Calculated properties

LiGeBr3 in Pnma was studied in r2SCAN+rVV10, where its ε(0) equals 11.8.

Within r2SCAN+rVV10, CaMgP2Se6 in R3 is found to have an ε(0) of 8.0.

KSeCN in P21/c was studied in r2SCAN+rVV10, where its ε(0) equals 4.9.

Within r2SCAN+rVV10, Au2SnBr6 in Fddd is found to have an ε(0) of 6.2.

Within r2SCAN+rVV10, CsI₂Br in Pnma is found to have an ε(0) of 7.2.

Within r2SCAN+rVV10, SnCs₂S₃ in Cmcm is found to have an ε(0) of 10.4.

Within r²SCAN, Rb2GeIBr3 in Cm is found to have an ε(0) of 15.5.

Within r²SCAN, Pt₂TlS₃ in P3̄m1 is found to have an ε(0) of 17.5.